Calculated properties

* gas-phase dissociation CoCp(CO)(NH3)⁺ → CoCp(CO)⁺ + NH3: ωB97M-V//ωB97X-D3(BJ) (remark: not checked against measurements; a ground state's spin is unsure) 0 K dissociation energy 1.94 eV
* the gas-phase dissociation Zr(O)H2⁺ (rearranged) → ZrH2 + O⁺: ωB97M-V//ωB97X-D3(BJ) (remark: not checked against measurements) 0 K dissociation energy 14.29 eV
* gas-phase dissociation InMe3(NMe3)⁺ → InMe3⁺ + NMe3: ωB97M-V//ωB97X-D3(BJ) (remark: not checked against measurements) 0 K dissociation energy 1.51 eV
* gas-phase dissociation La(OMe)3⁺ → La(OMe)2⁺ + OCH3: ωB97M-V//ωB97X-D3(BJ) (remark: not checked against measurements) 0 K dissociation energy 1.10 eV
* GaCl(NC4H8)⁻ formation by gas-phase elimination of atomic Cl from GaCl2(NC4H8)⁻, ligand: pyrrolidino: ωB97M-V//ωB97X-D3(BJ) (remark: not checked against measurements) 0 K dissociation energy 3.14 eV
* gas-phase dissociation CH3C≡CH⁺ → CH2C≡CH⁺ + H, parent molecule: propyne: ωB97M-V//ωB97X-D3(BJ) (remark: not checked against measurements) 0 K dissociation energy 2.41 eV
* gas-phase dissociation CF3CF2CHF2⁻ (much stretched) → CHF2CFCF3⁻ + F, parent molecule: 1,1,1,2,2,3,3-heptafluoropropane: ωB97M-V//ωB97X-D3(BJ) (remark: not checked against measurements; the ion is at best metastable) 0 K dissociation energy 2.43 eV
* WCl2⁻ formation by gas-phase elimination of atomic Cl from WCl3⁻: ωB97M-V//ωB97X-D3(BJ) (remark: not checked against measurements; a ground state's spin is unsure) 0 K dissociation energy 4.16 eV
* the gas-phase dissociation W(tBu)F5⁺ (in loosely held pieces) → WF5 + tBu⁺: ωB97M-V//ωB97X-D3(BJ) (remark: not checked against measurements) 0 K dissociation energy 0.35 eV
* the gas-phase dissociation C6F14⁺ → CF3CF2CFCF2CF2CF3 + F⁺, parent molecule: perfluorohexane: ωB97M-V//ωB97X-D3(BJ) (remark: not checked against measurements) 0 K dissociation energy 10.57 eV
* gas-phase dissociation PhNO2⁻ → Ph + NO2⁻, parent molecule: nitrobenzene: ωB97M-V//ωB97X-D3(BJ) (remark: not checked against measurements) 0 K dissociation energy 1.95 eV
* loss of CO⁺ from gaseous Ru(CO)2(PH3)⁺ to leave neutral Ru(CO)(PH3): ωB97M-V//ωB97X-D3(BJ) (remark: not checked against measurements; unsure, as CCSD(T) disagrees; a ground state's spin is unsure) 0 K dissociation energy 9.29 eV
* gas-phase dissociation CoCp(C2H4)2⁺ → CoCp(C2H4)⁺ + C2H4: ωB97M-V//ωB97X-D3(BJ) (remark: not checked against measurements; the double hybrid and the other functionals disagree) 0 K dissociation energy 0.86 eV
* gas-phase dissociation B(CH2Ph)Cl2⁺ → B(CH2Ph)Cl⁺ (rearranged) + Cl: ωB97M-V//ωB97X-D3(BJ) (remark: not checked against measurements) 0 K dissociation energy 2.77 eV
* gas-phase dissociation CF3OCH3⁻ (in loosely held pieces) → CH3OCF2⁻ (rearranged) + F, parent molecule: methyl trifluoromethyl ether: ωB97M-V//ωB97X-D3(BJ) (remark: not checked against measurements) 0 K dissociation energy 2.05 eV
* gas-phase dissociation iPr-amd⁺ (rearranged) → (CH3)2CHNC(CH3)NC(CH3)2⁺ + H, parent molecule: the neutral radical of the N,N'-diisopropylacetamidinato ligand: ωB97M-V//ωB97X-D3(BJ) (remark: not checked against measurements) 0 K dissociation energy 3.66 eV
* XeF2⁻ formation by gas-phase elimination of atomic F from XeF3⁻: ωB97M-V//ωB97X-D3(BJ) (remark: not checked against measurements) 0 K dissociation energy 1.73 eV
* gas-phase dissociation CoCp⁺ → Co⁺ + Cp: ωB97M-V//ωB97X-D3(BJ) (remark: not checked against measurements; unsure, as CCSD(T) disagrees) 0 K dissociation energy 3.59 eV
* gas-phase elimination of atomic iodine from SiBrI⁺ yielding SiBr⁺: ωB97M-V//ωB97X-D3(BJ) (remark: not checked against measurements) 0 K dissociation energy 0.99 eV
* gas-phase dissociation SnH2(vinyl)⁻ → SnH2⁻ + C2H3: ωB97M-V//ωB97X-D3(BJ) (remark: not checked against measurements) 0 K dissociation energy 2.80 eV
* breakup of the free negative ion COI2⁻ into CI2 and O⁻ fragments: ωB97M-V//ωB97X-D3(BJ) (remark: not checked against measurements) 0 K dissociation energy 8.42 eV
* gas-phase dissociation MoCl2(NMe2)⁺ → MoCl2⁺ + NMe2: ωB97M-V//ωB97X-D3(BJ) (remark: not checked against measurements) 0 K dissociation energy 4.28 eV
* TaCl2⁻ formation by gas-phase elimination of atomic F from TaFCl2⁻: ωB97M-V//ωB97X-D3(BJ) (remark: not checked against measurements; a ground state's spin is unsure) 0 K dissociation energy 5.99 eV
* AsO + Br⁺ dissociation channel of isolated AsOBr⁺: ωB97M-V//ωB97X-D3(BJ) (remark: not checked against measurements) 0 K dissociation energy 4.07 eV